First-principles data

Ge–O scission by HF$_2$⁻(aq) in the Ge(OH)$_3$-OSiH$_3$ cluster representing the oxide of SiGe (no further explicit waters, etchant at 1 mol/L, associative path) was studied in ωB97M-V/SMD//B3LYP-D4 (remark: this method missed its lab check; the change with temperature is unreliable; with so few waters the barrier may be far off), where its Gibbs free energy barrier at 80 °C (largest rise from the reactants or any preceding minimum) equals 30.2 kJ mol⁻¹ and its log10 k (Eyring, per bond, k in s⁻¹, 80 °C, 1 M etchant) equals 8.4.

Zn-O bond breaking in Zn(OH)(H$_2$O)$_2$-OGa(OH)$_2$(H$_2$O) by aqueous oxalic acid, (COOH)2, as a cluster model of an oxide of In, Ga, Zn or Sn (IGZO, ITO and the like) (3 additional explicit waters, etchant concentration 1 mol/L, via initial coordination of the entering group to the metal) was studied in ωB97M-V/SMD//B3LYP-D4 (remark: this method missed its lab check; the change with temperature is unreliable; the metal has fewer neighbors than in many solids, so may react far more easily than its film; the metal may hold too few waters; ωB97M-V's barriers on metals are below measured ones; forms with a further bridge, which can be much lower, were left out), where its Gibbs free energy barrier at 80 °C (largest rise from the reactants or any preceding minimum) equals 32.7 kJ mol⁻¹ and its log10 k (Eyring, per bond, k in s⁻¹, 80 °C, 1 M etchant) equals 8.0.

the wet-etch step in which aqueous F⁻ breaks the Mo-O bond of the MoO$_3$ cluster model MoO$_2$(OH)-OMoO$_2$OH (2 additional explicit waters, etchant concentration 1 mol/L, via initial coordination of the entering group to the metal) was studied in ωB97M-V/SMD//B3LYP-D4 (remark: this method missed its lab check; the change with temperature is unreliable; the metal has fewer neighbors than in many solids, so may react far more easily than its film; the metal may hold too few waters; ωB97M-V's barriers on metals are below measured ones; forms with a further bridge, which can be much lower, were left out), where its Gibbs free energy barrier at 80 °C (largest rise from the reactants or any preceding minimum) equals 47.0 kJ mol⁻¹ and its log10 k (Eyring, per bond, k in s⁻¹, 80 °C, 1 M etchant) equals 5.9.

Within ωB97M-V/SMD//B3LYP-D4, the aqueous oxidation of the Si-Si bond of SiHF2-SiH3 (a cluster model of silicon) by H2O2 with F⁻ (3 further explicit waters, etchant at 1 mol/L, its parts already together, multistep oxidation) (remark: this method missed its lab check; the change with temperature is unreliable) is found to have an overall free-energy barrier ΔG‡ (80 °C, largest climb from the reactants or any earlier minimum, even an off-pathway one) of 64.0 kJ mol⁻¹ and a base-10 logarithm of the per-bond Eyring rate in s⁻¹ at 80 °C and a pre-associated etchant concentration of 1 mol L⁻¹ of 3.4.

Within ωB97M-V/SMD//B3LYP-D4, Mo-O bond breaking by HF$_2$⁻(aq) in MoO$_3$ modeled as a MoO$_2$(OH)-OMoO$_2$OH cluster (6 additional explicit waters, etchant concentration 1 mol/L, via initial coordination of the entering group to the metal) (remark: this method missed its lab check; the change with temperature is unreliable; the metal has fewer neighbors than in many solids, so may react far more easily than its film; the metal may hold too few waters; ωB97M-V's barriers on metals are below measured ones; forms with a further bridge, which can be much lower, were left out) is found to have a Gibbs free energy barrier at 80 °C (largest rise from the reactants or any preceding minimum) of 29.1 kJ mol⁻¹ and a log10 k (Eyring, per bond, k in s⁻¹, 80 °C, 1 M etchant) of 8.6.

Within ωB97M-V/SMD//B3LYP-D4, Si(GeH$_3$)$_3$–GeH$_3$ + H$_3$O⁺(aq) (Si–Ge acid hydrolysis, SiGe cluster model) (3 more waters included explicitly, 1 mol dm⁻³ etchant, proceeds directly with no adduct) (remark: this method missed its lab check; the change with temperature is unreliable; probably too high, as the hydronium must stay beside the bond; ωB97M-V's barriers for Ge and SiGe are far above those from measured etch rates) is found to have a Gibbs free energy barrier at 80 °C (largest rise from the reactants or any preceding minimum) of 200.3 kJ mol⁻¹, a log10 k (Eyring, per bond, k in s⁻¹, 80 °C, 1 M etchant) of -16.8, a Gibbs free energy barrier at 160 °C (largest rise from the reactants or any preceding minimum) of 216.5 kJ mol⁻¹ and a log10 k (Eyring, per bond, k in s⁻¹, 160 °C, 1 M etchant) of -13.2.

Within ωB97M-V/SMD//B3LYP-D4, Si-Cl hydrolysis of Si(SiH$_3$)$_3$-Cl by H2O (halogen-etched Si cluster model, aqueous) (neat H₂O, associative path, 2 added explicit H₂O) (remark: this method missed its lab check; the change with temperature is unreliable) is found to have a Gibbs free energy barrier at 80 °C (largest rise from the reactants or any preceding minimum) of 40.6 kJ mol⁻¹, a log₁₀(k$_{TST}$/s⁻¹) per bond (pure H₂O, 80 °C) of 6.9, a Gibbs free energy barrier at 160 °C (largest rise from the reactants or any preceding minimum) of 54.9 kJ mol⁻¹ and a log₁₀(k$_{TST}$/s⁻¹) per bond (pure H₂O, 160 °C) of 6.3.

the Ge–H bond-breaking reaction of Ge(SiH$_3$)$_3$–H, a cluster model for SiGe, with NH$_2$O⁻(aq) (explicit solvation by 3 further H2O, 1 mol dm⁻³ etchant, by an associative mechanism) was studied in ωB97M-V/SMD//B3LYP-D4 (remark: this method missed its lab check; the change with temperature is unreliable; ωB97M-V's barriers for Ge and SiGe are far above those from measured etch rates), where its Gibbs free energy barrier at 80 °C (largest rise from the reactants or any preceding minimum) equals 136.0 kJ mol⁻¹ and its log10 k (Eyring, per bond, k in s⁻¹, 80 °C, 1 M etchant) equals -7.2.

Within ωB97M-V/SMD//B3LYP-D4, Zr-O bond breaking by HF$_2$⁻(aq) in ZrO$_2$ modeled as a Zr(OH)$_3$-OZr(OH)$_3$ cluster (1 further explicit water, etchant at 1 M, pathway in which the metal is attacked first by the new group) (remark: this method missed its lab check; the change with temperature is unreliable; the metal has fewer neighbors than in many solids, so may react far more easily than its film; the metal may hold too few waters; with so few waters the barrier may be far off; ωB97M-V's barriers on metals are below measured ones; forms with a further bridge, which can be much lower, were left out) is found to have a Gibbs free energy barrier at 80 °C (largest rise from the reactants or any preceding minimum) of 61.2 kJ mol⁻¹ and a log10 k (Eyring, per bond, k in s⁻¹, 80 °C, 1 M etchant) of 3.8.

the aqueous cleavage of the Ge-N bond of GeF3-NH2 (a cluster model of the oxidised surface of a nitride of Ge) by HF2⁻ (3 further explicit waters, etchant at 1 mol/L, associative path) was studied in ωB97M-V/SMD//B3LYP-D4 (remark: this method missed its lab check; the change with temperature is unreliable; another path, with a much lower barrier, may be taken instead), where its Gibbs free energy barrier at 80 °C (largest rise from the reactants or any preceding minimum) equals 67.7 kJ mol⁻¹ and its log10 k (Eyring, per bond, k in s⁻¹, 80 °C, 1 M etchant) equals 2.9.

Within ωB97M-V/SMD//B3LYP-D4, the cleavage by F⁻ with NH$_4$⁺ of the Si–N bond of Si(OSiH$_3$)$_3$–NHSiH$_3$, a silicon oxynitride cluster, in aqueous medium (explicit solvation by 3 extra waters, 1 molar etchant in preassociated form, associative channel) (remark: this method missed its lab check; the change with temperature is unreliable; ωB97M-V's Si-N barriers are far below those from measured etch rates) is found to have a Gibbs free energy barrier at 80 °C (largest rise from the reactants or any preceding minimum) of 62.8 kJ mol⁻¹ and a base-10 logarithm of the per-bond Eyring rate in s⁻¹ at 80 °C and a pre-associated etchant concentration of 1 mol L⁻¹ of 3.6.

Within ωB97M-V/SMD//B3LYP-D4, aqueous-phase Ge–H bond breaking by the NH$_2$O⁻ ion in Ge(GeH$_3$)$_3$-H (a molecular model of germanium) (3 more waters included explicitly, 1 mol dm⁻³ etchant, proceeds directly with no adduct) (remark: this method missed its lab check; the change with temperature is unreliable; ωB97M-V's barriers for Ge and SiGe are far above those from measured etch rates) is found to have a Gibbs free energy barrier at 80 °C (largest rise from the reactants or any preceding minimum) of 131.6 kJ mol⁻¹ and a log10 k (Eyring, per bond, k in s⁻¹, 80 °C, 1 M etchant) of -6.6.

Within ωB97M-V/SMD//B3LYP-D4, the aqueous oxidation of the Ga-P bond of Ga(OH)2(H2O)-PH2 (a cluster model of GaP) by H2O2 (no further explicit waters, etchant at 1 mol/L, multistep oxidation) (remark: this method missed its lab check; the change with temperature is unreliable; B3LYP-D4 and ωB97M-V disagree, so the saddle may be misplaced; probably too high, as this functional overestimates saddles with a long O-O bond; the metal has fewer neighbors than in many solids, so may react far more easily than its film; the metal may hold too few waters; ωB97M-V's barriers on metals are below measured ones) is found to have a Gibbs free energy barrier at 80 °C (largest rise from the reactants or any preceding minimum) of 107.4 kJ mol⁻¹ and a log10 k (Eyring, per bond, k in s⁻¹, 80 °C, 1 M etchant) of -3.0.

Ge–Ge bond cleavage in GeH$_2$(OH)-GeH$_3$ (Ge cluster model) by H2O, assisted by NH$_3$, in aqueous solution (explicit solvation by 3 further H2O, 1 mol dm⁻³ etchant, by an associative mechanism) was studied in ωB97M-V/SMD//B3LYP-D4 (remark: this method missed its lab check; the change with temperature is unreliable; ωB97M-V's barriers for Ge and SiGe are far above those from measured etch rates), where its Gibbs free energy barrier at 80 °C (largest rise from the reactants or any preceding minimum) equals 127.7 kJ mol⁻¹ and its log10 k (Eyring, per bond, k in s⁻¹, 80 °C, 1 M etchant) equals -6.0.

Within ωB97M-V/SMD//B3LYP-D4, the aqueous cleavage of the Ge-Ge bond of Ge(OGeH3)(GeH3)2-GeH3 (a cluster model of germanium under its native oxide) by F⁻ (3 further explicit waters, etchant at 1 mol/L, direct path with no adduct) (remark: this method missed its lab check; the change with temperature is unreliable; ωB97M-V's barriers for Ge and SiGe are far above those from measured etch rates) is found to have a Gibbs free energy barrier at 80 °C (largest rise from the reactants or any preceding minimum) of 145.7 kJ mol⁻¹ and a log10 k (Eyring, per bond, k in s⁻¹, 80 °C, 1 M etchant) of -8.7.

Within ωB97M-V/SMD//B3LYP-D4, the aqueous cleavage of the Hf-O bond of Hf(OH)3-OZr(OH)3 (a cluster model of doped or mixed HfO2) by OH⁻ (3 further explicit waters, etchant at 1 mol/L, hydrolysis) (remark: this method missed its lab check; the change with temperature is unreliable; the metal has fewer neighbors than in many solids, so may react far more easily than its film; the metal may hold too few waters; ωB97M-V's barriers on metals are below measured ones; forms with a further bridge, which can be much lower, were left out) is found to have a Gibbs free energy barrier at 80 °C (largest rise from the reactants or any preceding minimum) of 64.2 kJ mol⁻¹ and a log10 k (Eyring, per bond, k in s⁻¹, 80 °C, 1 M etchant) of 3.4.

the aqueous cleavage of the Si-Sb bond of Si(OH)3-SbH2 (a cluster model of antimony-doped silicon) by F⁻ (explicit solvation by 3 further H2O, 1 mol dm⁻³ etchant, by an associative mechanism) was studied in ωB97M-V/SMD//B3LYP-D4 (remark: this method missed its lab check; the change with temperature is unreliable), where its Gibbs free energy barrier at 80 °C (largest rise from the reactants or any preceding minimum) equals 48.7 kJ mol⁻¹ and its log10 k (Eyring, per bond, k in s⁻¹, 80 °C, 1 M etchant) equals 5.7.

Within ωB97M-V/SMD//B3LYP-D4, the aqueous YF$_2$(H$_2$O)-OY(OH)$_2$(H$_2$O) + HF reaction (Y–O cleavage, Y$_2$O$_3$ cluster model) (3 additional explicit waters, etchant concentration 1 mol/L, via initial coordination of the entering group to the metal) (remark: this method missed its lab check; the change with temperature is unreliable; the metal has fewer neighbors than in many solids, so may react far more easily than its film; the metal may hold too few waters; ωB97M-V's barriers on metals are below measured ones; forms with a further bridge, which can be much lower, were left out) is found to have a Gibbs free energy barrier at 80 °C (largest rise from the reactants or any preceding minimum) of 36.1 kJ mol⁻¹ and a log10 k (Eyring, per bond, k in s⁻¹, 80 °C, 1 M etchant) of 7.5.

Within ωB97M-V/SMD//B3LYP-D4, the aqueous cleavage of the Si-P bond of SiH2(OH)-PH2 (a cluster model of phosphorus-doped silicon) by water (helped by H3PO4) (explicit solvation by 3 further H2O, 1 mol dm⁻³ etchant, by an associative mechanism) (remark: this method missed its lab check; the change with temperature is unreliable) is found to have a Gibbs free energy barrier at 80 °C (largest rise from the reactants or any preceding minimum) of 90.3 kJ mol⁻¹, a log10 k (Eyring, per bond, k in s⁻¹, 80 °C, 1 M etchant) of -0.5, a Gibbs free energy barrier at 160 °C (largest rise from the reactants or any preceding minimum) of 105.6 kJ mol⁻¹ and a log10 k (Eyring, per bond, k in s⁻¹, 160 °C, 1 M etchant) of 0.2.

Within ωB97M-V/SMD//B3LYP-D4, Si-Si scission by F⁻(aq) (Si model cluster: Si(OH)$_3$-SiH(SiH$_3$)$_2$) (explicit solvation by 3 further H2O, 1 mol dm⁻³ etchant, by an associative mechanism) (remark: this method missed its lab check; the change with temperature is unreliable) is found to have a Gibbs free energy barrier at 80 °C (largest rise from the reactants or any preceding minimum) of 49.6 kJ mol⁻¹ and a log10 k (Eyring, per bond, k in s⁻¹, 80 °C, 1 M etchant) of 5.5.

the aqueous-phase scission of the Si-O linkage by H$_2$PO$_4$⁻ in the Si(CH$_3$)(OH)$_2$-OSi(OH)$_3$ cluster representing an organosilicate low-κ dielectric (explicit solvation by 3 further H2O, 1 mol dm⁻³ etchant, by an associative mechanism) was studied in ωB97M-V/SMD//B3LYP-D4 (remark: this method missed its lab check; the change with temperature is unreliable), where its Gibbs free energy barrier at 80 °C (largest rise from the reactants or any preceding minimum) equals 82.6 kJ mol⁻¹, its log10 k (Eyring, per bond, k in s⁻¹, 80 °C, 1 M etchant) equals 0.6, its Gibbs free energy barrier at 160 °C (largest rise from the reactants or any preceding minimum) equals 100.9 kJ mol⁻¹ and its log10 k (Eyring, per bond, k in s⁻¹, 160 °C, 1 M etchant) equals 0.8.

Within ωB97M-V/SMD//B3LYP-D4, Zn-O bond breaking in Zn(OH)(H$_2$O)$_2$-OSn(OH)$_3$ by aqueous oxalic acid, (COOH)2, as a cluster model of an oxide of In, Ga, Zn or Sn (IGZO, ITO and the like) (3 additional explicit waters, etchant concentration 1 mol/L, via initial coordination of the entering group to the metal) (remark: this method missed its lab check; the change with temperature is unreliable; the metal has fewer neighbors than in many solids, so may react far more easily than its film; the metal may hold too few waters; ωB97M-V's barriers on metals are below measured ones; forms with a further bridge, which can be much lower, were left out) is found to have a Gibbs free energy barrier at 80 °C (largest rise from the reactants or any preceding minimum) of 9.7 kJ mol⁻¹ and a log10 k (Eyring, per bond, k in s⁻¹, 80 °C, 1 M etchant) of 11.4.

Within ωB97M-V/SMD//B3LYP-D4, the aqueous cleavage of the B-O bond of BF2-OSi(OH)3 (a cluster model of borosilicate glass) by HO2⁻ (keeping its O-O bond) (explicit solvation by 3 further H2O, 1 mol dm⁻³ etchant, by an associative mechanism) (remark: this method missed its lab check; the change with temperature is unreliable; rough, as its top isn't a saddle) is found to have a Gibbs free energy barrier at 80 °C (largest rise from the reactants or any preceding minimum) of 110.3 kJ mol⁻¹ and a log10 k (Eyring, per bond, k in s⁻¹, 80 °C, 1 M etchant) of -3.4.

Within ωB97M-V/SMD//B3LYP-D4, the wet-etch step in which aqueous Cl⁻ breaks the Ti-O bond of the TiO$_2$ cluster model Ti(OH)$_3$-OTi(OH)$_3$ (3 additional explicit waters, etchant concentration 1 mol/L, via initial coordination of the entering group to the metal) (remark: this method missed its lab check; the change with temperature is unreliable; the metal has fewer neighbors than in many solids, so may react far more easily than its film; the metal may hold too few waters; ωB97M-V's barriers on metals are below measured ones; forms with a further bridge, which can be much lower, were left out) is found to have a Gibbs free energy barrier at 80 °C (largest rise from the reactants or any preceding minimum) of 61.0 kJ mol⁻¹ and a log10 k (Eyring, per bond, k in s⁻¹, 80 °C, 1 M etchant) of 3.9.